Simulation summary

CaMg₅N₄ (C2); LDA; hole mass (harmonic mean over directions) 0.410 m_e; energy of mixing from Ca3N2 and Mg3N2 in the R-3c structure 18.72 meV/atom
SrMgPO4F (C2/c); r²SCAN (remark: doubtful); hole mass (harmonic mean over directions) 2.736 m_e
Rb₃SbSe₄ (I4̄3m); r²SCAN; hole mass (harmonic mean over directions) 1.592 m_e
In₂HfCl₂Br₄ (C2/m); rev-vdW-DF2; hole mass (harmonic mean over directions) 0.636 m_e
BaSr2Mg2O5 (C2/m); r²SCAN; hole mass (harmonic mean over directions) 1.002 m_e
Sr₂MgSe₃ (Immm); r²SCAN; hole mass (harmonic mean over directions) 0.478 m_e; median energy of the optical transitions 6.268 eV
Cs₂CoS₂F (P3̄m1); LDA; hole mass (harmonic mean over directions) 2.274 m_e
ScBr₂I (C2/m); rVV10; hole mass (harmonic mean over directions) 0.663 m_e; shear modulus (Hill average) 8.14 GPa; Young's modulus (Hill average) 21.21 GPa; Poisson's ratio (Hill average) 0.303
Rb2Cs2HgP2 (R-3m); r²SCAN; hole mass (harmonic mean over directions) 2.263 m_e
AgZnScSe₃ (Cm); r²SCAN (remark: doubtful); hole mass (harmonic mean over directions) 0.698 m_e
Rb₅AgSOTe (P4mm); r²SCAN (remark: doubtful); hole mass (harmonic mean over directions) 2.797 m_e
Ag₃ScCl₆ (R3̄); r²SCAN (remark: doubtful); hole mass (harmonic mean over directions) 1.159 m_e